[our DFT code (PBEsol)] Si: the Si(001) surface with 1 N and 3 O added, structure 814a1d: energy from the start = -0.36 eV
[DFT-PBE] millerite (NiS), (02-21) slab, no spin: surface energy = 0.48 J/m2
[DFT-HSE06] rhombohedral Eu2BeSiF2 in R3m, No. 160: net magnetic moment = 2.33 μB/atom
[r2SCAN+rVV10] tetragonal Cs2PdBr4 (cesium palladium bromide) in I4/mmm, No. 139, (101) slab: surface energy = 0.14 J/m2
[VASP (PBE)] TiC–HfO2–SiO2 heterostructure with 1.8 nm of HfO2, 0.74 nm of SiO2 and an oxygen plane hosting 1 N: threshold voltage = -0.352 V, channel charge = 16.7 10¹²/cm², effective work function = 3.85 eV
[DFT-r2SCAN] LaAgSi in P63/mmc: density = 6.43 g/cm³, cohesive energy = 4.45 eV/atom, states at Fermi level = 0.155 per eV per atom
[DFT-r2SCAN] nisbite (NiSb2): density = 7.92 g/cm³, energy above competing phases = -22 meV/atom, cohesive energy = 3.44 eV/atom, states at Fermi level = 0.42 per eV per atom; vs lab value: density = 7.984 g/cm³ (marcasite, 298 K)
[VASP (PBEsol), unrelaxed] 2 nm of TiN with Σ5(210) boundaries lined with Y: log10 of the lifetime in hours = 1.21, solution energy of copper = 0.184 eV, migration barrier of copper = 1.41 eV, boundary energy = 2.21 J/m²
[DFT-r2SCAN] hexagonal BaTiGe3O9 in P-6c2, No. 188: calculated band gap = 3.71 eV
[HSE06+D3] rhombohedral YBi2O4F in R-3m, No. 166: formation energy = -2.27 eV/atom
[vdW-DF3-opt2] rhombohedral La3Te2Br2 in R-3m, No. 166: density = 5.88 g/cm³, energy above competing phases = 36 meV/atom, states at Fermi level = 0.80 per eV per atom
[DFT-HSE06] vacancy-ordered double perovskite Rb2PtBr6: calculated band gap = 2.08 eV